Computed values

- IrCuB in Fdd2, No. 43: r2SCAN D_calc 12.62 g cm⁻³, formation energy ΔE_cp relative to the most competing phases -40 meV per atom, atomization energy per atom 5.95 eV/atom, total density of states (TDOS) at E_F 0.16 per eV per atom
- Ca2CdUO6 in P21/c, No. 14: r2SCAN D_calc 6.29 g cm⁻³, formation energy ΔE_cp relative to the most competing phases 35 meV per atom, atomization energy per atom 5.74 eV/atom
- TaIr5PtSn in P4/mmm, No. 123: r2SCAN D_calc 19.80 g cm⁻³, formation energy ΔE_cp relative to the most competing phases 51 meV per atom, atomization energy per atom 7.04 eV/atom, total density of states (TDOS) at E_F 0.42 per eV per atom
- KLu2Te6 in P4mm, No. 99: r²SCAN+rVV10 D_calc 6.92 g cm⁻³, formation energy ΔE_cp relative to the most competing phases 106 meV per atom, atomization energy per atom 3.82 eV/atom, total density of states (TDOS) at E_F 0.16 per eV per atom
- BiSb2 in P-3m1, No. 164: r²SCAN+rVV10 D_calc 7.74 g cm⁻³, formation energy ΔE_cp relative to the most competing phases 13 meV per atom, atomization energy per atom 2.71 eV/atom, total density of states (TDOS) at E_F 0.09 per eV per atom [experimental value: BiSb2 (R-3m): density 7.864 g/cm³ (282.85 K, specific gravity of Bi-Sb alloy)]
- Ti2NbN3 in Immm, No. 71: r2SCAN D_calc 6.44 g cm⁻³, atomization energy per atom 6.70 eV/atom, total density of states (TDOS) at E_F 0.42 per eV per atom
- ThPt4Ge12 in Im-3, No. 204: r2SCAN D_calc 9.74 g cm⁻³, formation energy ΔE_cp relative to the most competing phases 17 meV per atom, atomization energy per atom 4.82 eV/atom, total density of states (TDOS) at E_F 0.41 per eV per atom
- FrTaB2O6 in Pmn21, No. 31: r2SCAN D_calc 5.86 g cm⁻³, formation energy ΔE_cp relative to the most competing phases -15 meV per atom
- SrGa2Ge2 in P-3m1, No. 164: r2SCAN D_calc 5.33 g cm⁻³, formation energy ΔE_cp relative to the most competing phases 36 meV per atom, atomization energy per atom 3.44 eV/atom, total density of states (TDOS) at E_F 0.14 per eV per atom
- Sr2H3Br in P-3m1, No. 164: r2SCAN D_calc 3.95 g cm⁻³, formation energy ΔE_cp relative to the most competing phases 5 meV per atom, atomization energy per atom 3.12 eV/atom
- AgAuBr2 in Ibam, No. 72: vdW-DF-cx D_calc 7.39 g cm⁻³
- RbCd2SbBr2 in P-4m2, No. 115: r²SCAN+rVV10 D_calc 4.62 g cm⁻³, formation energy ΔE_cp relative to the most competing phases 101 meV per atom, atomization energy per atom 2.41 eV/atom
- NaAuTe2 in P21/c, No. 14: r²SCAN+rVV10 D_calc 6.60 g cm⁻³, formation energy ΔE_cp relative to the most competing phases 121 meV per atom, atomization energy per atom 2.84 eV/atom
- SiOI2 in C2: r²SCAN+rVV10 D_calc 3.72 g cm⁻³, formation energy ΔE_cp relative to the most competing phases 61 meV per atom, atomization energy per atom 3.98 eV/atom
- AuGaAl in F-43m, No. 216: PBEsol D_calc 8.94 g cm⁻³, total density of states (TDOS) at E_F 0.29 per eV per atom
- K13S2 in R-3, No. 148: r2SCAN D_calc 1.03 g cm⁻³, atomization energy per atom 1.55 eV/atom
- Dy2O2Te in C2/c: HSE06 D_calc 8.38 g cm⁻³
- orthorhombic Y2TiO5 in Pnma: r2SCAN D_calc 4.74 g cm⁻³, formation energy ΔE_cp relative to the most competing phases -20 meV per atom, atomization energy per atom 7.13 eV/atom
- V3Te4 in C2/m, No. 12: PBEsol D_calc 7.48 g cm⁻³, total density of states (TDOS) at E_F 0.70 per eV per atom
- rock-salt argentic oxide: r²SCAN+rVV10 D_calc 8.49 g cm⁻³, atomization energy per atom 3.10 eV/atom, total density of states (TDOS) at E_F 0.645 per eV per atom [experimental value: AgO (P21/c): density 7.483 g/cm³ (298 K)]
- beryllium silicon nitride in P-4m2, No. 115: r2SCAN D_calc 3.27 g cm⁻³, formation energy ΔE_cp relative to the most competing phases 9 meV per atom, atomization energy per atom 5.90 eV/atom [experimental value: BeSiN2 (wurtzite, P63mc): density 3.24 g/cm³ (X-ray density)]
- YNbCo4B4 in P4/mmm, No. 123: r2SCAN D_calc 7.21 g cm⁻³, formation energy ΔE_cp relative to the most competing phases 35 meV per atom, atomization energy per atom 5.89 eV/atom, total density of states (TDOS) at E_F 0.59 per eV per atom
- Heusler MgPd2In: r2SCAN D_calc 8.81 g cm⁻³, formation energy ΔE_cp relative to the most competing phases -21 meV per atom, atomization energy per atom 3.78 eV/atom, total density of states (TDOS) at E_F 0.35 per eV per atom
- Li2AgBiSe3 in P-1: r²SCAN+rVV10 D_calc 5.74 g cm⁻³, formation energy ΔE_cp relative to the most competing phases 65 meV per atom, atomization energy per atom 3.18 eV/atom
- PbMo2S4 in R-3m: r2SCAN D_calc 5.86 g cm⁻³, atomization energy per atom 4.47 eV/atom, total density of states (TDOS) at E_F 0.123 per eV per atom
- Tl3NbO4 in P321: r2SCAN D_calc 7.11 g cm⁻³, formation energy ΔE_cp relative to the most competing phases 19 meV per atom, atomization energy per atom 4.70 eV/atom
- Li2SrSiS4 in I-42m, No. 121: r2SCAN D_calc 2.61 g cm⁻³, formation energy ΔE_cp relative to the most competing phases -25 meV per atom, atomization energy per atom 4.26 eV/atom [experimental value: density 2.661 g/cm³ (tetragonal, X-ray density)]
- SrOsO3 in Pnma, No. 62: r2SCAN D_calc 8.78 g cm⁻³, formation energy ΔE_cp relative to the most competing phases 68 meV per atom, atomization energy per atom 5.62 eV/atom, total density of states (TDOS) at E_F 0.22 per eV per atom
- auric bromide in P21/c, No. 14: r²SCAN+rVV10 D_calc 6.02 g cm⁻³, formation energy ΔE_cp relative to the most competing phases 9 meV per atom, atomization energy per atom 2.23 eV/atom
- Rb2ZrO3 in Cmcm: r2SCAN D_calc 4.39 g cm⁻³, formation energy ΔE_cp relative to the most competing phases -48 meV per atom, atomization energy per atom 5.28 eV/atom
- Cd(NO3)Br in Pna21, No. 33: r²SCAN+rVV10 D_calc 4.25 g cm⁻³, atomization energy per atom 3.39 eV/atom
- CsCdSb in P4/nmm, No. 129: r²SCAN+rVV10 D_calc 5.67 g cm⁻³, formation energy ΔE_cp relative to the most competing phases -83 meV per atom, atomization energy per atom 2.17 eV/atom, total density of states (TDOS) at E_F 0.09 per eV per atom